First-principles data

Q: What does DFT-r2SCAN give for an O atom (bonded to 1 In and 2 Ga; 2.45 Å from the defect) at an O vacancy (charge +2; the missing O was bonded to 3 In; nearest metals In at 2.2 Å, In at 2.3 Å, In at 2.6 Å, Ga at 3.3 Å and Zn at 3.7 Å) in underdense amorphous InGaZnO4 of density 4.75 g/cm³ (remark: not checked against measurements; a learned potential made the glass; includes a lasting rearrangement of the glass; without the cell's charged background, about 0.2 eV higher per unit of positive charge; with the core hole its sign may differ)?
A: The initial-state oxygen 1s core-electron binding energy minus its mean value in the film without defects is 0.12 eV and the initial-state O 1s core-level shift (CLS) from the same atom's binding energy in the pristine structure is -0.34 eV.

Q: What does DFT-r2SCAN give for an O atom (neighbours Ga at 1.84 Å (which has 4 O), Zn at 2.03 Å (4 O), In at 2.22 Å (5 O), Zn at 2.25 Å (4 O); 3.79 Å from the defect) at an O vacancy holding one H (charge -1; as H on metal; the missing O was bonded to 2 In and 2 Zn; nearest metals Zn at 1.6 Å, In at 1.9 Å, Zn at 2.3 Å, In at 2.8 Å and Zn at 3.5 Å) in non-crystalline In–Ga–Zn oxide with [In]:[Ga]:[Zn] = 1:1:2 (remark: not checked against measurements; a learned potential made the glass; metals trap two of the electrons, and in HSE06 such forms are almost never as stable as charge +1; without the cell's charged background, about 0.2 eV higher per unit of positive charge; with the core hole its sign may differ)?
A: The initial-state oxygen 1s core-electron binding energy minus its mean value in the film without defects is 0.50 eV and the initial-state O 1s core-level shift (CLS) from the same atom's binding energy in the pristine structure is 0.69 eV.

Q: What does DFT-r2SCAN give for an O atom (bonded to 1 Ga and 2 Zn; 2.96 Å from the defect) at interstitial H (charge -1; as a hydroxyl; nearest metals Ga at 2.5 Å, Ga at 2.6 Å, Ga at 2.6 Å, In at 2.7 Å and Ga at 3.4 Å) in non-crystalline In–Ga–Zn oxide with [In]:[Ga]:[Zn] = 1:2:1 (remark: not checked against measurements; a learned potential made the glass; metals trap two of the electrons, and in HSE06 such forms are almost never as stable as charge +1; includes a lasting rearrangement of the glass; without the cell's charged background, about 0.2 eV higher per unit of positive charge; with the core hole its sign may differ)?
A: The initial-state oxygen 1s core-electron binding energy minus its mean value in the film without defects is 0.08 eV and the initial-state O 1s core-level shift (CLS) from the same atom's binding energy in the pristine structure is 0.31 eV.

Task: estimate the DFT-r2SCAN result for interstitial H (charge -1; with two electrons trapped on metals) in non-crystalline In–Ga–Zn oxide with [In]:[Ga]:[Zn] = 2:2:1 (remark: not checked against measurements; a learned potential made the glass; without the cell's charged background, about 0.2 eV higher per unit of positive charge; with the core hole its sign may differ; some sites may ionize in a larger cell; some sites aren't minima in HSE06; some sites include a lasting rearrangement of the glass; most sites are probably less stable than at charge +1).
Answer: initial-state O 1s binding energy shift (averaged over non-hydroxyl O within 4 Å of the defect, relative to the same atoms in the defect-free structure, mean of 32 sites) -0.05 eV, minimum over 32 defect sites of the mean initial-state O 1s core-level binding-energy shift of non-hydroxyl O atoms within 4 Å of the defect, relative to the same atoms without the defect -0.30 eV and initial-state ΔEB(O 1s) (mean for non-hydroxyl O within 4 Å of the defect, referenced to the same atoms in the defect-free cell, highest of 32 sites) 0.17 eV